Simulation summary

With r²SCAN+rVV10, we obtain for Zr at the coincidence interface of Cu(111) with two sheets of graphene (most stable interstitial site, one solute atom per 0.66 nm², matched at 12:13 surface cells, rotated by 16.1°, graphene strained by -1.5% and -1.5%) (remark: not checked against measurements; an idealized interface, with no sites tried inside the graphene) a segregation energy from a substitutional site in bulk Cu (negative if bound) of 0.71 eV.